Calculated properties

Ge [Fd-3m], Te on Ge's site at the 30° Shockley partial, Burgers vector 1/6⟨112⟩, line along ⟨110⟩, glide plane (111), core structure: glide set, with its core atoms paired along the line, one defect per 16.1 Å of line | DFT-r2SCAN | distance from Te to its nearest atom (at the core, charge 0) 2.62 Å | Löwdin charge of Te (at the core, charge 0) 0.27 e | distance of its best site from the core's centre (charge 0) 1.0 Å | excess Voronoi volume of its best site in the clean core (charge 0) 1.7 %